TiMn4Cu2Sn in No. 139 was studied in r²SCAN+rVV10, where its volume equals 14.8 Å³ per atom.
InAlTe2 in No. 140 was studied in r²SCAN+rVV10, where its density equals 5.44 g/cm³, its energy above competing phases equals -9 meV/atom and its cohesive energy equals 3.30 eV/atom.
Sr2CrWO6 double perovskite in No. 87 was studied in r²SCAN, where its formation energy equals -2.82 eV per atom.
TiMn4BeGa2 in R3m was studied in r²SCAN, where its formation energy equals -0.14 eV per atom.
Within HSE06, NiCrF6 in No. 87 is found to have a volume of 13.4 Å³ per atom.
AgPdF3 in Pm-3m was studied in r²SCAN linear response, where its magnon bandwidth by linear response equals 406 meV, its Curie-Weiss temperature by linear response equals -1065 K and its magnon speed by linear response equals 150.5 km/s.
Within r²SCAN+U, MnReBr6 in No. 162 is found to have a formation energy of -0.74 eV per atom.
CsCu3S2 in No. 164 was studied in r²SCAN, where its density equals 3.93 g/cm³, its energy above competing phases equals -36 meV/atom and its cohesive energy equals 3.67 eV/atom.
CsCuHfSe3 in No. 63 was studied in r²SCAN+rVV10, where its energy to give off solid Se equals 1.39 eV per Se atom and its mass that the first step gives off as Se equals 3.9 %.
YAuGe in No. 186 was studied in PBE, where its density equals 9.35 g/cm³, its energy above competing phases equals -82 meV/atom, its cohesive energy equals 4.51 eV/atom and its states at Fermi level equals 0.15 per eV per atom.
Within HSE06, OsO4 in No. 15 is found to have a computed least direct gap of 4.80 eV.
Within PBEsol+DMFT at 600 K, paramagnetic, Mg2MnO3 in P-3m1 (double counting: following, kelvin: 600) is found to have a paramagnet's gap by DMFT of 4.1 eV, a paramagnet's largest lasting local moment along one axis by DMFT of 4.8 μB and a largest instantaneous local moment along one axis by DMFT of 4.85 μB.
Within PBE, Li8Al3Si5 in No. 215 is found to have a volume of 15.1 Å³ per atom.
Within r²SCAN, CsTcP in No. 129 is found to have a volume of 26.9 Å³ per atom.
Within r²SCAN, Mn4H7 in No. 215 is found to have a volume of 6.7 Å³ per atom.
Lu2SnTe4 in C2/m was studied in r²SCAN+rVV10, where its density equals 6.99 g/cm³, its energy above competing phases equals 34 meV/atom and its cohesive energy equals 4.39 eV/atom.
NaVN2 in P4/nmm was studied in r²SCAN+rVV10, where its shear modulus equals 49.1 GPa and its Young's modulus equals 127 GPa.
Na2MgSnGe4 in No. 122 was studied in HSE06, where its computed least direct gap equals 1.30 eV.
Ce3GaAlSi4 in Amm2 was studied in r²SCAN, where its density equals 5.45 g/cm³, its energy above competing phases equals 3 meV/atom, its cohesive energy equals 4.82 eV/atom and its states at Fermi level equals 0.47 per eV per atom.
CsRbNi2F6 in No. 225 was studied in r²SCAN+U, where its magnetic moment equals 0.00 μB per atom.
Within the learned potential PET-OMATPES, Pd(BF4)F in No. 63 is found to have a height above the crystal of the lowest other structure found, in a learned potential at its own relaxed structures of -50 meV per atom.
ThSeS in No. 62 was studied in r²SCAN+rVV10, where its bulk modulus equals 102 GPa.
Within r²SCAN+U, Li2FeGeO4 in No. 8 is found to have a largest atomic moment of 3.40 μB, a magnetisation of 0.00 T and a lead of parallel spins over the best other order of -35 meV per magnetic atom.
Rb3Y3Te2S4 in P-3m1 was studied in HSE06, where its computed band gap equals 1.34 eV.